Computed values

crystal & space group & system & theory & remark & result \\
\hline
zinc-blende GaAs & F-43m, #216 & point defect Ti$_{\mathrm{Ga}}$, charge -1, spin 1, about Td symmetry, nucleus: Ti with 4 As at 2.54 Å, part of the defect and with the most spin & HSE06 & - & net unpaired spin inside the atomic Voronoi polyhedron 1.729 electrons; s contribution to the site's PAW-sphere spin magnetisation 0.015 electrons; p contribution to the site's PAW-sphere spin magnetisation 0.012 electrons; atomic d spin population ρ$_{d}$ (PAW sphere) 1.436 electrons \\
Si-I & - & (Zn$_{\mathrm{Si}}$–Ni$_{\mathrm{i}}$) defect complex, charge -1, spin 1/2, about Cs symmetry, nucleus: Si with 4 Si at 2.36 Å, 5.88 Å from the atom with the most spin, mean of 2 alike & DD-PBE0 on HSE06 geometries & - & net unpaired spin inside the atomic Voronoi polyhedron 0.020 electrons \\
hafnon (HfSiO$_{4}$) & - & point defect Sc$_{\mathrm{Hf}}$, charge +1, spin 1, about C1 symmetry, nucleus: Si with 4 O at 1.60 to 1.67 Å, 3.28 Å from the atom with the most spin & HSE06 & a lower, rearranged state exists & net unpaired spin inside the atomic Voronoi polyhedron -0.010 electrons; s contribution to the site's PAW-sphere spin magnetisation -0.003 electrons; p contribution to the site's PAW-sphere spin magnetisation -0.008 electrons; atomic d spin population ρ$_{d}$ (PAW sphere) -0.001 electrons \\
HfZrO4 & Pc & Y on Hf's site next to a vacancy of O, polar orthorhombic phase, Hf and Zr in alternate (001) planes, charge 0, spin 1/2, on the O site with 2 Hf and 1 Zr at a mean 2.11 Å, about C1 symmetry, nucleus: Y with 7 O at 2.21 to 3.02 Å, part of the defect, 3.8 Å from the atom with the most spin & DD-PBE0 on HSE06 geometries & - & net unpaired spin inside the atomic Voronoi polyhedron 0.192 electrons \\
monoclinic Ga$_{2}$O$_{3}$ & - & (Mg$_{\mathrm{Ga}}$–N$_{\mathrm{O}}$) defect complex, charge +3, spin 1/2, on the O site with 3 Ga at a mean 1.91 Å and the Ga site with 6 O at a mean 2.00 Å, about C1 symmetry, nucleus: Mg with 5 O at 1.93 to 2.17 Å, part of the defect, 2.62 Å from the atom with the most spin & PBEsol on HSE06 geometries & - & net unpaired spin inside the atomic Voronoi polyhedron 0.008 electrons \\
Si$_{2}$N$_{2}$O & Cmc2$_{1}$, #36 & (F$_{\mathrm{O}}$–F$_{\mathrm{O}}$) defect complex, charge -1, spin 1/2, about Cs symmetry, nucleus: Si with 3 N at 1.77 to 1.80 Å and 2 F at 1.89 to 1.91 Å, with the most spin, mean of 2 alike & DD-PBE0 on HSE06 geometries & this charge is never the stable one & net unpaired spin inside the atomic Voronoi polyhedron 0.263 electrons \\
4H-SiC & P6$_{3}$mc, #186 & (Si$_{\mathrm{C}}$–O$_{\mathrm{i}}$) defect complex, 4H polytype, charge -1, spin 1/2, on the hexagonal site of C, about Cs symmetry, nucleus: Si with 1 O at 1.82 Å, 3 C at 1.89 to 1.90 Å and 1 Si at 2.24 Å, 2.24 Å from the atom with the most spin & r2SCAN on HSE06 geometries & this charge is never the stable one & net unpaired spin inside the atomic Voronoi polyhedron 0.158 electrons \\
hexagonal La2O3 & P-3m1 & N on O's site next to N on O's site, charge +2, spin 1, on the O site with 6 La at a mean 2.73 Å and the O site with 4 La at a mean 2.39 Å, about Cs symmetry, nucleus: La with 6 O at 2.32 to 2.83 Å and 2 N at 2.61 to 2.93 Å, 2.93 Å from the atom with the most spin & PBEsol on HSE06 geometries & - & net unpaired spin inside the atomic Voronoi polyhedron 0.045 electrons \\
monoclinic HfO$_{2}$ & - & (S$_{\mathrm{O}}$–V$_{\mathrm{O}}$) defect complex, charge +1, spin 1/2, on the O site with 3 Hf at a mean 2.08 Å and the O site with 3 Hf at a mean 2.08 Å, about C1 symmetry, nucleus: Hf with 7 O at 2.04 to 2.24 Å, 3.47 Å from the atom with the most spin & HSE06 & - & net unpaired spin inside the atomic Voronoi polyhedron 0.004 electrons; atomic d spin population ρ$_{d}$ (PAW sphere) 0.003 electrons \\
wurtzite AlN & - & (Ca$_{\mathrm{Al}}$–Y$_{\mathrm{Al}}$) defect complex, charge +1, spin 1, about Cs symmetry, nucleus: Y with 5 N at 2.13 to 2.96 Å, part of the defect, 4.67 Å from the atom with the most spin & PBEsol on HSE06 geometries & - & net unpaired spin inside the atomic Voronoi polyhedron 0.008 electrons \\
zinc-blende InP & F-43m & In on P's site, charge +2, spin 1, about C3v symmetry, nucleus: P with 4 In at 2.54 to 2.55 Å, 8.39 Å from the atom with the most spin, mean of 6 alike & HSE06 & the ground state is unsure & net unpaired spin inside the atomic Voronoi polyhedron 0.014 electrons; s contribution to the site's PAW-sphere spin magnetisation 0.001 electrons; p contribution to the site's PAW-sphere spin magnetisation 0.007 electrons \\
cassiterite (SnO$_{2}$) & - & (Ga$_{\mathrm{Sn}}$–V$_{\mathrm{O}}$) defect complex, charge +2, spin 1/2, about Cs symmetry, nucleus: Sn with 6 O at 2.02 to 2.21 Å, 2.21 Å from the atom with the most spin & DD-PBE0 on HSE06 geometries & - & net unpaired spin inside the atomic Voronoi polyhedron -0.005 electrons \\